Simulation summary

69.5Ta2O5–30.5ZrO2 glass (mol%) was studied in r²SCAN+rVV10 (remark: a learned potential made the glass; this method failed its lab check; its conductivities tend to be low), where its Allen–Feldman (AF) thermal conductivity at room temperature equals 0.717 W/(m K) and its 300 K thermal diffusivity equals 0.318 mm²/s.
Hf0.59Al0.41O0.86N0.623 glass was studied in r²SCAN+rVV10 (remark: a learned potential made the glass; this method failed its lab check; its conductivities tend to be low), where its Allen–Feldman (AF) thermal conductivity at room temperature equals 0.773 W/(m K) and its 300 K thermal diffusivity equals 0.321 mm²/s.
Within r²SCAN+rVV10, 80SiO2–14.3B2O3–5.7ZrO2 glass (mol%) (remark: a learned potential made the glass; this method failed its lab check; its conductivities tend to be low) is found to have an Allen–Feldman (AF) thermal conductivity at room temperature of 0.783 W/(m K) and a 300 K thermal diffusivity of 0.473 mm²/s.
Within r²SCAN+rVV10, Hf0.5Lu0.39Si0.11O1.475N0.22 glass (remark: a learned potential made the glass; this method failed its lab check; its conductivities tend to be low) is found to have an Allen–Feldman (AF) thermal conductivity at room temperature of 0.725 W/(m K) and a 300 K thermal diffusivity of 0.299 mm²/s.
Within r²SCAN+rVV10, amorphous Al53Ba22Hf13Sr12 oxide (remark: a learned potential made the glass; this method failed its lab check; its conductivities tend to be low) is found to have an Allen–Feldman (AF) thermal conductivity at room temperature of 0.652 W/(m K) and a 300 K thermal diffusivity of 0.318 mm²/s.
55.2ZnO–40.6SnO2–4.2Ga2O3 glass (mol%) was studied in r²SCAN+rVV10 (remark: a learned potential made the glass; this method failed its lab check; its conductivities tend to be low), where its Allen–Feldman (AF) thermal conductivity at room temperature equals 0.830 W/(m K) and its 300 K thermal diffusivity equals 0.315 mm²/s.
Within r²SCAN+rVV10, 76.7HfO2–19.7SiO2–3.6Al2O3 glass (mol%) (remark: a learned potential made the glass; this method failed its lab check; its conductivities tend to be low) is found to have an Allen–Feldman (AF) thermal conductivity at room temperature of 0.706 W/(m K) and a 300 K thermal diffusivity of 0.304 mm²/s.
Within r²SCAN+rVV10, amorphous C45H45B10 at 2.194 g/cm³ (remark: a learned potential made the glass; the glass is under strong stress; this method failed its lab check; its conductivities tend to be low) is found to have an Allen–Feldman (AF) thermal conductivity at room temperature of 1.35 W/(m K) and a 300 K thermal diffusivity of 0.630 mm²/s.
Hf0.45Mg0.39Zr0.16O1.447N0.109 glass was studied in r²SCAN+rVV10 (remark: a learned potential made the glass; this method failed its lab check; its conductivities tend to be low), where its Allen–Feldman (AF) thermal conductivity at room temperature equals 0.866 W/(m K) and its 300 K thermal diffusivity equals 0.339 mm²/s.
Within r²SCAN+rVV10, Ge39Se54Te7 glass (remark: a learned potential made the glass; this method failed its lab check; its conductivities tend to be low) is found to have an Allen–Feldman (AF) thermal conductivity at room temperature of 0.157 W/(m K) and a 300 K thermal diffusivity of 0.118 mm²/s.
Within r²SCAN+rVV10, amorphous Zr36Si35Hf23Ti6 oxide (remark: a learned potential made the glass; this method failed its lab check; its conductivities tend to be low) is found to have an Allen–Feldman (AF) thermal conductivity at room temperature of 0.758 W/(m K) and a 300 K thermal diffusivity of 0.342 mm²/s.
Ge20Te80 glass was studied in r²SCAN+rVV10 (remark: a learned potential made the glass; this method failed its lab check; its conductivities tend to be low), where its Allen–Feldman (AF) thermal conductivity at room temperature equals 0.124 W/(m K) and its 300 K thermal diffusivity equals 0.110 mm²/s.
64.8SiO2–23.5MgO–11.7P2O5 glass (mol%) was studied in r²SCAN+rVV10 (remark: a learned potential made the glass; this method failed its lab check; its conductivities tend to be low), where its Allen–Feldman (AF) thermal conductivity at room temperature equals 0.852 W/(m K) and its 300 K thermal diffusivity equals 0.456 mm²/s.
Within r²SCAN+rVV10, amorphous Ge17In12Ag5Te66 (remark: a learned potential made the glass; this method failed its lab check; its conductivities tend to be low) is found to have an Allen–Feldman (AF) thermal conductivity at room temperature of 0.140 W/(m K) and a 300 K thermal diffusivity of 0.115 mm²/s.
Within r²SCAN+rVV10, Al0.55Si0.3La0.15O1.081N0.38 glass (remark: a learned potential made the glass; this method failed its lab check; its conductivities tend to be low) is found to have an Allen–Feldman (AF) thermal conductivity at room temperature of 0.973 W/(m K) and a 300 K thermal diffusivity of 0.451 mm²/s.
Within r²SCAN+rVV10, 51ZnO–49SnO2 glass (mol%) (remark: a learned potential made the glass; this method failed its lab check; its conductivities tend to be low) is found to have an Allen–Feldman (AF) thermal conductivity at room temperature of 0.824 W/(m K) and a 300 K thermal diffusivity of 0.318 mm²/s.
Within r²SCAN+rVV10, Ge25In16Sb11Se48 glass (remark: a learned potential made the glass; this method failed its lab check; its conductivities tend to be low) is found to have an Allen–Feldman (AF) thermal conductivity at room temperature of 0.197 W/(m K) and a 300 K thermal diffusivity of 0.136 mm²/s.
As18Sb11Sn8Se63 glass was studied in r²SCAN+rVV10 (remark: a learned potential made the glass; this method failed its lab check; its conductivities tend to be low), where its Allen–Feldman (AF) thermal conductivity at room temperature equals 0.153 W/(m K) and its 300 K thermal diffusivity equals 0.115 mm²/s.
Within r²SCAN+rVV10, Si25Se75 glass (remark: a learned potential made the glass; this method failed its lab check; its conductivities tend to be low) is found to have an Allen–Feldman (AF) thermal conductivity at room temperature of 0.140 W/(m K) and a 300 K thermal diffusivity of 0.117 mm²/s.
Within r²SCAN+rVV10, 53HfO2–47SiO2 glass (mol%) (remark: a learned potential made the glass; this method failed its lab check; its conductivities tend to be low) is found to have an Allen–Feldman (AF) thermal conductivity at room temperature of 0.638 W/(m K) and a 300 K thermal diffusivity of 0.298 mm²/s.
Si50Se50 glass was studied in r²SCAN+rVV10 (remark: a learned potential made the glass; this method failed its lab check; its conductivities tend to be low), where its Allen–Feldman (AF) thermal conductivity at room temperature equals 0.208 W/(m K) and its 300 K thermal diffusivity equals 0.159 mm²/s.
Within r²SCAN+rVV10, 51.8In2O3–30Ga2O3–18.2SiO2 glass (mol%) (remark: a learned potential made the glass; this method failed its lab check; its conductivities tend to be low) is found to have an Allen–Feldman (AF) thermal conductivity at room temperature of 0.725 W/(m K) and a 300 K thermal diffusivity of 0.297 mm²/s.
Sb39Ge17Te44 glass was studied in r²SCAN+rVV10 (remark: a learned potential made the glass; this method failed its lab check; its conductivities tend to be low), where its Allen–Feldman (AF) thermal conductivity at room temperature equals 0.154 W/(m K) and its 300 K thermal diffusivity equals 0.126 mm²/s.
Al0.6Si0.4O1.504N0.131 glass was studied in r²SCAN+rVV10 (remark: a learned potential made the glass; this method failed its lab check; its conductivities tend to be low), where its Allen–Feldman (AF) thermal conductivity at room temperature equals 1.19 W/(m K) and its 300 K thermal diffusivity equals 0.546 mm²/s.
77In2O3–23ZnO glass (mol%) was studied in r²SCAN+rVV10 (remark: a learned potential made the glass; this method failed its lab check; its conductivities tend to be low), where its Allen–Feldman (AF) thermal conductivity at room temperature equals 0.807 W/(m K) and its 300 K thermal diffusivity equals 0.321 mm²/s.
Within r²SCAN+rVV10, As31Ge16Se53 glass (remark: a learned potential made the glass; this method failed its lab check; its conductivities tend to be low) is found to have an Allen–Feldman (AF) thermal conductivity at room temperature of 0.147 W/(m K) and a 300 K thermal diffusivity of 0.110 mm²/s.
Within r²SCAN+rVV10, 62.7Bi2O3–19.1Al2O3–18.2SiO2 glass (mol%) (remark: a learned potential made the glass; this method failed its lab check; its conductivities tend to be low) is found to have an Allen–Feldman (AF) thermal conductivity at room temperature of 0.503 W/(m K) and a 300 K thermal diffusivity of 0.248 mm²/s.
amorphous Al90Si10 oxynitride with 27% N was studied in r²SCAN+rVV10 (remark: a learned potential made the glass; this method failed its lab check; its conductivities tend to be low), where its Allen–Feldman (AF) thermal conductivity at room temperature equals 1.48 W/(m K) and its 300 K thermal diffusivity equals 0.624 mm²/s.
Within r²SCAN+rVV10, Ga28Si20Ge8Se44 glass (remark: a learned potential made the glass; this method failed its lab check; its conductivities tend to be low) is found to have an Allen–Feldman (AF) thermal conductivity at room temperature of 0.244 W/(m K) and a 300 K thermal diffusivity of 0.160 mm²/s.
Within r²SCAN+rVV10, 67.1SiO2–22La2O3–11MgO glass (mol%) (remark: a learned potential made the glass; this method failed its lab check; its conductivities tend to be low) is found to have an Allen–Feldman (AF) thermal conductivity at room temperature of 0.648 W/(m K) and a 300 K thermal diffusivity of 0.321 mm²/s.
Within r²SCAN+rVV10, 70.8SiO2–12.4B2O3–16.9ZnO glass (mol%) (remark: a learned potential made the glass; this method failed its lab check; its conductivities tend to be low) is found to have an Allen–Feldman (AF) thermal conductivity at room temperature of 0.749 W/(m K) and a 300 K thermal diffusivity of 0.423 mm²/s.
Within r²SCAN+rVV10, Ge34As26Se31Te9 glass (remark: a learned potential made the glass; this method failed its lab check; its conductivities tend to be low) is found to have an Allen–Feldman (AF) thermal conductivity at room temperature of 0.173 W/(m K) and a 300 K thermal diffusivity of 0.121 mm²/s.